Formula	Case	Functional	Remark	Principal ²⁹Si hyperfine value (smallest in size) [MHz]	Principal ²⁹Si hyperfine value (middle in size) [MHz]	Principal ²⁹Si hyperfine value (largest in size) [MHz]
Si	niobium interstitial, charge +2, spin 3/2, about Td symmetry, nucleus: Si with 4 Si at 2.35 to 2.36 Å, 4.54 Å from the atom with the most spin, mean of 12 alike	hybrid DFT (HSE06)	sensitive to the k-mesh; the isotropic part lacks core polarization	-0.78	-1.07	-1.22